First-principles data

DFT-r2SCAN predicts that a (114) slab of tetragonal HfVAs [I4/mmm] has a work function φ of 3.85 eV.
DFT-r2SCAN gives a (10$\bar{1}$3) slab of hexagonal Pd$_{2}$HfGa [P6$_{3}$/mmc] a work function φ of 4.18 eV.
DFT-r2SCAN predicts that the (110) surface of Zn5Al7 [Pmm2] has a work function φ of 4.07 eV.
DFT-r2SCAN gives a (113) slab of tetragonal Pd$_{8}$Sn$_{2}$As [P4/mmm] a work function φ of 4.73 eV.
r²SCAN+rVV10 predicts that a (001) slab of tetragonal LaAg$_{2}$Bi$_{2}$ [P4/nmm] has a work function φ of 3.74 eV.
DFT-PBEsol predicts that a (10$\bar{1}$2) slab of hexagonal Pr$_{2}$Ir$_{3}$Al [P6$_{3}$/mmc] has a work function φ of 3.04 eV.
r²SCAN+rVV10 gives a (001) slab of monoclinic Zr$_{8}$C$_{2}$O [C2/m] a work function φ of 3.89 eV.
DFT-r2SCAN gives a (021) slab of C49 TiGe$_{2}$ a work function φ of 4.69 eV.